Simulation summary

compound; space group; functional; result
Cu2InBSe4; Fmm2; HSE06; median photon energy hν for optical transitions 5.068 eV
Sr2Cu2Cr2TeS5; Pm; r2SCAN; magnetic moment 0.50 μ_B/atom